First-principles data

[r2SCAN] AgPd₂SnSe₄ (R3̄m): net spin moment = 0.0 Bohr magnetons per atom
[r²SCANh] Lu₁₀Mg₃Ti₃O₂₄ (P1̄): net spin moment = 0.0 Bohr magnetons per atom
[r²SCAN+rVV10] TlPb₄SbO₆ (Cmm2): crystallographic density D_x = 8.84 g/cm3, cohesive energy (E_coh) = 4.13 eV atom⁻¹
[r²SCAN+rVV10] Ti6Os2Be (I4/mmm): calculated band gap = 0.0 eV
[PBE] Be7Se2Br10 (C222): calculated band gap = 4.5 eV
[r2SCAN] ZrNi₂Be₂Si (P6̄2m): crystallographic density D_x = 5.90 g/cm3, formation energy with respect to competing phases = 135 meV/atom, cohesive energy (E_coh) = 5.07 eV atom⁻¹, total DOS at the Fermi energy = 0.43 per eV per atom
[r²SCAN+D4] YMoBr₆ (P321): average volume per atom = 30 Å³/atom
[HSE06] Na₄Be₃Si₃As₂ (Pmm2): calculated direct band gap = 0.72 eV
[r²SCAN+rVV10] Ba3Zr2O5(O2)2 (Immm): crystallographic density D_x = 6.02 g/cm3, cohesive energy (E_coh) = 6.18 eV atom⁻¹
[r2SCAN] Ca₂YF₇ (Immm): crystallographic density D_x = 4.04 g/cm3, formation energy with respect to competing phases = 84 meV/atom, cohesive energy (E_coh) = 5.70 eV atom⁻¹
[HSE06] Tl2MoO4 (C2): calculated direct band gap = 4.30 eV
[r2SCAN] Mn₄NiBi₄ (P6₃/mmc): ΔE_f = 0.0 eV atom⁻¹